* LaPtGa$_2$ (space group Cmmm), (010) in-plane biaxial strain of -1.5%: r2SCAN meta-GGA volume 20.8 Å³ per atom
* LaAgZn2Si (space group Imm2): PET-OMAD-S (machine-learned potential) bulk modulus 85 GPa